We ran GGA-PBEsol on Zr2Ge3Si (Pmma) and found that its resistivity at 300 K is 21 μΩ cm.
We ran r²SCAN on platinum ditelluride (No. 164) (remark: relaxed again to a c axis 7% longer than its try's) and found that its resistivity at 300 K is 33 μΩ cm.
When Tm<sub>4</sub>GaS<sub>2</sub> (thulium gallium sulfide) (No. 63) is calculated with r²SCAN, the resistivity at 300 K is 90 μΩ cm.
When LaNi4P3 (P4/mmm) is calculated with r²SCAN, the resistivity at 300 K is 41 μΩ cm.
Measurements on ZrGe2 (Cmcm) find a resistivity of 410 μΩ cm (298 K). We ran GGA-PBEsol on zirconium digermanide (No. 63) and found that its resistivity at 300 K is 28 μΩ cm.
We ran r²SCAN on MgHfB4 (Immm) and found that its resistivity at 300 K is 13 μΩ cm.